{"compound": "amorphous InGaZnO4 generated with a cooling rate of 3 K/ps", "system": "Ga atom (bonded to 5 O; to 4 O without the defect; 2.37 Å from the defect) at interstitial H (charge -1; as a hydroxyl; nearest metals Ga at 2.4 Å, In at 2.7 Å, Ga at 2.7 Å, In at 2.9 Å and Ga at 3.2 Å)", "method": "LAK on r2SCAN geometries", "remark": "such values missed their lab check; a learned potential made the glass; it may ionize in a larger cell; metals trap two of the electrons, and in HSE06 such forms are almost never as stable as charge +1", "⁷¹Ga quadrupole coupling C_Q (eQV_zz/h) [MHz]": 20.7}